Formula	Space group	Method	Result
Pb2Ir2O5	P4/mmm	MACE-MPA-0 (machine-learned potential)	atomic volume 14.0 Å³ per atom
monoclinic In3Al3P4As2	Cm	PET-OMAD-S (machine-learned potential)	K0 68 GPa